Crystal & Case & Method & Remark & Result \\
\hline
amorphous phase of In-Ga-Zn-O with 3:1:2 cation stoichiometry & Zn atom (bonded to 6 O; 3.52 Å from the defect) at an O vacancy holding two H (charge 0; as two H on metals; the missing O was bonded to 1 In and 2 Zn; nearest metals Zn at 2.0 Å, In at 2.0 Å, Zn at 2.3 Å, In at 3.2 Å and Ga at 3.5 Å) & r2SCAN & such values missed their lab check; a learned potential made the glass & ⁶⁷Zn quadrupole coupling constant (C_Q) 11.8 MHz; asymmetry η$_Q$ of the quadrupole coupling tensor 0.35 \\
a-InZnO (In:Zn = 1:2) & Zn atom (bonded to 4 O; 2.52 Å from the defect) at interstitial H (charge -1; as a hydroxyl; nearest metals Zn at 2.3 Å, Zn at 2.5 Å, In at 2.6 Å, In at 2.6 Å and In at 2.8 Å) & HSE06 on r²SCAN geometries & such values missed their lab check; a learned potential made the glass; it may ionize in a larger cell; metals trap two of the electrons, and in HSE06 such forms are almost never as stable as charge +1; includes a lasting rearrangement of the glass & ⁶⁷Zn quadrupole coupling constant (C_Q) -19.8 MHz \\
amorphous Ga-Zn oxide (Ga:Zn = 5:1) & Zn atom (bonded to 4 O and 1 H; to 4 O without the defect; 2.06 Å from the defect) at interstitial H (charge -1; as H on metal; nearest metals Ga at 1.5 Å, Zn at 2.1 Å, Ga at 2.5 Å, Ga at 2.8 Å and Ga at 2.9 Å) & HSE06 on r²SCAN geometries & such values missed their lab check; a learned potential made the glass; usually not the lowest form at this charge & ⁶⁷Zn quadrupole coupling constant (C_Q) 20.9 MHz \\
a-GaZnO (Ga:Zn = 1:2) & Zn atom (bonded to 4 O; 3.45 Å from the defect) at an O vacancy holding one H (charge +1; as H on metal; the missing O was bonded to 1 Ga and 3 Zn; nearest metals Ga at 1.8 Å, Zn at 2.3 Å, Zn at 2.4 Å, Zn at 2.5 Å and Zn at 3.6 Å) & r2SCAN & such values missed their lab check; a learned potential made the glass & ⁶⁷Zn quadrupole coupling constant (C_Q) 3.6 MHz; asymmetry η$_Q$ of the quadrupole coupling tensor 0.35 \\
amorphous In-Ga-Zn oxide (In:Ga:Zn = 1:3:6) & Zn atom (bonded to 4 O at 1.93 to 1.97 Å), defect-free, quenched sample 7 & r²SCAN with semicore states & such values missed their lab check; a learned potential made the glass & ⁶⁷Zn quadrupole coupling constant (C_Q) 10.5 MHz \\
amorphous In-Ga-Zn oxide (In:Ga:Zn = 3:1:1) & Zn atom (with a share of the trapped electrons; neighbours O at 1.91, 1.97 and 2.05 Å; nearest metal In at 2.52 Å; 4.36 Å from the defect) at interstitial H (charge -1; as a hydroxyl; nearest metals In at 2.4 Å, In at 2.7 Å, In at 2.7 Å, In at 3.0 Å and Ga at 3.2 Å) & HSE06 on r²SCAN geometries & such values missed their lab check; a learned potential made the glass; the structure isn't a minimum in HSE06; it may ionize in a larger cell; metals trap two of the electrons, and in HSE06 such forms are almost never as stable as charge +1 & ⁶⁷Zn quadrupole coupling constant (C_Q) -17.6 MHz; asymmetry η$_Q$ of the quadrupole coupling tensor 0.58 \\
amorphous phase of In-Ga-Zn-O with 1:1:2 cation stoichiometry & Zn atom (bonded to 4 O at 1.91 to 2.03 Å), defect-free, quenched sample 7 & LAK on r²SCAN geometries & such values missed their lab check; a learned potential made the glass & ⁶⁷Zn quadrupole coupling constant (C_Q) 35.6 MHz \\
amorphous phase of In-Ga-Zn-O with 5:1:3 cation stoichiometry & Zn atom (bonded to 5 O; 3.66 Å from the defect) at an O vacancy holding one H (charge +1; as H on metal; the missing O was bonded to 1 In, 1 Ga and 1 Zn; nearest metals Ga at 1.7 Å, Zn at 1.8 Å, In at 2.3 Å, Zn at 3.4 Å and In at 3.5 Å) & LAK on r²SCAN geometries & such values missed their lab check; a learned potential made the glass & ⁶⁷Zn quadrupole coupling constant (C_Q) 21.0 MHz \\